The point defect S$_{\mathrm{Pb}}$[0] in Mg1 Pb2 S3 (No. 71) (30-atom cell, from the pure elements) was studied in PET-OMat-S (machine-learned potential), where its formation energy E$_f$ equals 3.15 eV.